BaSnZnSb2 (Cc) by DFT-r2SCAN => density of states within about 0.4 eV of the Fermi energy 0.115 states/eV per atom
ordered Ge0.375Si0.625 (P2/m), Sb replacing Si (site 3 of 5), 1 out of 20 by DFT-HSE06 => calculated maximum gap around the Fermi energy 0.627 eV, calculated E_gap (HOMO-LUMO) 0.000 eV
NbWCN (Cm), neutral N vacancy (next to 1 Nb and 5 W), simulation box of 24 atoms by DFT-r2SCAN => mean outward NN displacement Δr around the defect 0.014 Å, maximum host-atom displacement 0.044 Å
ordered Ga0.6Al0.4As0.6Sb0.4(010) (Cm), slab thickness = 6.2 Å by HISS+SOC => calculated energy gap 0.9 eV
BaSn2O3 (Pnna), neutral Sn vacancy, 24 atoms per supercell, pure elements as reference by MACE-MPA-0 (machine-learned potential) => formation energy E_f 2.1 eV
YInI6, neutral I vacancy in a sheet, 32 atoms per supercell, pure elements as reference by DFT-PBEsol => formation energy E_f 1.9 eV
Cu4Zn2Sn2CSe7 (P1), close pair by PET-OMAD-S (machine-learned potential) => energy of the pair relative to the two isolated defects 0.171 eV
PbGeI4 (C2/m), isolated sheet, thickness 1 layer by DFT (LDA) => E_vac − E_VBM 6.4 eV
ordered BeZn2Se0.5Te2.5 (Cm) by DFT-HSE06 => calculated maximum gap around the Fermi energy 2.256 eV, calculated E_gap (HOMO-LUMO) 2.256 eV
ordered Cd0.5Zn0.5S0.75Se0.25 (R3m), Sb replacing Cd (site 1 of 2), 1 out of 8 by r2SCAN+rVV10 (remark: doubtful: the cell's symmetry or starting geometry may have kept it from a lower structure) => substitution energy 3.3 eV
MoNiCuAl (P4mm), Ag replacing Cu, 12.5% Ag-doped by DFT-PBEsol => density of states within about 0.4 eV of the Fermi energy 0.564 states/eV per atom
Hf2ZrNb2S10 (P3m1) by HISS => density of states within about 0.4 eV of the Fermi energy 0.239 states/eV per atom